First-principles data

Q: What does r2SCAN, for the best-conducting or the mean polarisation give for AlSc3O [Pm-3m] (remark: above a zero of ε1 at 0.69 eV that is too damped to count)?
A: The energy ħω_pl of the lowest plasma resonance (highest-conductivity or mean polarisation) is 4.66 eV.

Task: estimate the DFT-r2SCAN result for Ga6Cu3Ca2 [P-62m].
Answer: net spin moment 0.00 μB per atom